Simulation summary

SevenNet-l3i5 (machine-learned potential) gives ScErO$_2$ (space group No. 166) a stiffness matrix element C44 of 35.65 GPa, an isotropic Poisson ratio (VRH) of 0.301, an aggregate compressional wave velocity V$_P$ of 4.911 km s⁻¹, a transverse elastic wave velocity in the polycrystal of 2.622 km s⁻¹ and a Debye temperature from elastic constants of 341.1 K.